When C₆H₁₄N₂ in P2₁/c, #14 is calculated with r²SCAN+rVV10, the hole mass (at 18° from [10−1]) is 1.0 m_e and the hole mass (at 15° from [101]) is 5.6 m_e. When La3BeInS7 in P63 is calculated with r2SCAN, the hole mass (in the ab plane) is 1.7 m_e and the hole mass (along c) is 1.8 m_e. When the magnesium iron chromium oxide Mg₁₄FeCrO₁₆ in Pmmm, #47 is calculated with r²SCAN+U, the hole mass (along a) is 5.5 m_e and the hole mass (along c) is 29 m_e. We ran r2SCAN on KSnF3 in P-1 and found that its hole mass (at 17° from a) is 2.0 m_e, its hole mass (at 17° from the normal to the ac plane) is 3.4 m_e and its hole mass (at 3° from the normal to the ab plane) is 20 m_e.